Calculated properties

| Formula | Symmetry | Case | Functional | Remark | ²⁷Al quadrupolar coupling constant [MHz] | Voronoi atomic spin population ρ [electrons] |
|---|---|---|---|---|---|---|
| theta-Al2O3 | C2/m | vacancy of Al next to a vacancy of O, charge +2, spin 3/2, on the Al site with 4 O at a mean 1.77 Å and the O site with 3 Al at a mean 1.83 Å, about Cs symmetry, nucleus: Al with 4 O at 1.75 to 1.80 Å, 3.39 Å from the atom with the most spin, mean of 2 alike | DD-PBE0 on HSE06 geometries | the ground state is unsure | -8.61 | -0.004 |